{"compound": "beta-MoGe₂", "system": "+1.5% shear strain between [001] and [100]", "method": "HSE12", "remark": "without LO-TO splitting", "top zone-centre optical mode [1/cm]": 285}
{"compound": "tetragonal Ca₃BeN₂O", "space_group": "P4/mmm", "method": "PBEsol", "remark": "without LO-TO splitting", "top zone-centre optical mode [1/cm]": 1227}